Computed values

orthorhombic Ru2Si (#62), 0.2 at.% excess Si / RPBE + transition-state theory with r2SCAN vibrations (remark: the same calculation in r2SCAN missed its lab check on diffusion in compounds; a lower path may exist) / Arrhenius activation energy at 300 °C of the net-transport (not tracer) diffusivity of Ru (along c) 2.16 eV / log10 of the net-transport (not tracer) diffusivity of Ru in cm²/s at 100 °C (along c) -33.8 / log10 of the net-transport (not tracer) diffusivity of Ru in cm²/s at 300 °C (along c) -23.5 / log10 of the net-transport (not tracer) diffusivity of Ru in cm²/s at 400 °C (along c) -20.7
tetragonal Ru2Al3 (#139), stoichiometric crystal / PBEsol + transition-state theory with r2SCAN vibrations (remark: the same calculation in r2SCAN missed its lab check on diffusion in compounds; a lower path may exist; uses lower magnetic states in which it wasn't relaxed) / Arrhenius activation energy at 300 °C of the net-transport (not tracer) diffusivity of Ru (along c) 6.06 eV / log10 of the net-transport (not tracer) diffusivity of Ru in cm²/s at 100 °C (along c) -80.0 / log10 of the net-transport (not tracer) diffusivity of Ru in cm²/s at 300 °C (along c) -51.6 / log10 of the net-transport (not tracer) diffusivity of Ru in cm²/s at 400 °C (along c) -43.6